- free pair of neutral strontium and iodine atoms, lowest electronic state found, relative to the separate atoms: scalar-relativistic r2SCAN (remark: not checked against measurements) interatomic potential at 1.4 Å 62.56 eV, interatomic potential at 1.5 Å 44.84 eV, interatomic potential at 1.6 Å 32.00 eV, interatomic potential at 1.8 Å 15.19 eV, interatomic potential at 2 Å 5.976 eV, interatomic potential at 2.2 Å 0.984 eV